First-principles data

ωB97M-V without VV10//ωB97X-D3(BJ) gives gaseous SiH3(NEtMe) (name: (ethylmethylamino)silane) (remark: not checked against measurements) a mean static electronic polarizability ⟨α⟩ of 11.2 Å³.
ωB97M-V without VV10//ωB97X-D3(BJ) gives gaseous B(OiPr) (name: isopropoxoboron) (remark: not checked against measurements) a mean static electronic polarizability ⟨α⟩ of 9.13 Å³.
ωB97M-V without VV10//ωB97X-D3(BJ) predicts that gaseous GeMe3(CF3) (name: trimethyl(trifluoromethyl)germane) (remark: not checked against measurements) has a mean static electronic polarizability ⟨α⟩ of 12.4 Å³.
ωB97M-V without VV10//ωB97X-D3(BJ) predicts that gaseous Mn(CO) (name: carbonylmanganese) (remark: not checked against measurements) has a mean static electronic polarizability ⟨α⟩ of 11.7 Å³.
ωB97M-V without VV10//ωB97X-D3(BJ) gives gaseous GaOI (name: iodooxogallium) (remark: not checked against measurements) a mean static electronic polarizability ⟨α⟩ of 9.75 Å³.
ωB97M-V without VV10//ωB97X-D3(BJ) predicts that gaseous SiEtF2 (name: ethyldifluorosilicon) (remark: not checked against measurements) has a mean static electronic polarizability ⟨α⟩ of 8.05 Å³.
ωB97M-V without VV10//ωB97X-D3(BJ) predicts that gaseous Hf(NH2)2 (name: diamidohafnium) (remark: not checked against measurements; the spin-orbit correction may lower a closed shell slightly too much) has a mean static electronic polarizability ⟨α⟩ of 14.6 Å³.
ωB97M-V without VV10//ωB97X-D3(BJ) predicts that gaseous InMe3(NH3) (name: amminetrimethylindium) (remark: not checked against measurements) has a mean static electronic polarizability ⟨α⟩ of 13.7 Å³.
ωB97M-V without VV10//ωB97X-D3(BJ) gives gaseous CBr3I (name: tribromoiodomethane) (remark: not checked against measurements) a mean static electronic polarizability ⟨α⟩ of 16.4 Å³.
ωB97M-V without VV10//ωB97X-D3(BJ) predicts that gaseous MgI(NH2) (name: amidoiodomagnesium) (remark: not checked against measurements) has a mean static electronic polarizability ⟨α⟩ of 10.3 Å³.
ωB97M-V without VV10//ωB97X-D3(BJ) predicts that gaseous Pd(PMe3) (name: (trimethylphosphine)palladium) (remark: not checked against measurements) has a mean static electronic polarizability ⟨α⟩ of 15.0 Å³.
ωB97M-V without VV10//ωB97X-D3(BJ) predicts that gaseous Si(OH)(OEt)2 (name: diethoxo(hydroxo)silicon) (remark: not checked against measurements) has a mean static electronic polarizability ⟨α⟩ of 13.8 Å³.
ωB97M-V without VV10//ωB97X-D3(BJ) predicts that gaseous Ga(PH3) (name: (phosphine)gallium) (remark: not checked against measurements) has a mean static electronic polarizability ⟨α⟩ of 14.0 Å³.
ωB97M-V without VV10//ωB97X-D3(BJ) predicts that gaseous Si(O)Me (name: methyloxosilicon) (remark: not checked against measurements) has a mean static electronic polarizability ⟨α⟩ of 6.92 Å³.
ωB97M-V without VV10//ωB97X-D3(BJ) predicts that gaseous SnCl3(OSiH3) (name: trichloro(siloxo)tin) (remark: not checked against measurements) has a mean static electronic polarizability ⟨α⟩ of 15.8 Å³.
ωB97M-V without VV10//ωB97X-D3(BJ) predicts that gaseous Pt(PMe3) (name: (trimethylphosphine)platinum) (remark: not checked against measurements) has a mean static electronic polarizability ⟨α⟩ of 16.0 Å³.